Computed values

1. an O vacancy near the interface of amorphous Y2O3 on amorphous SiO2, 5.3 Å into the amorphous Y2O3 from interface 1, at a site bonded to 3 Y: HSE06 (remark: one site in one model; this method missed its lab check) isotropic hyperfine coupling constant A$_{iso}$ of the 89Y nucleus with the most spin density, charge state +1 -90.4 MHz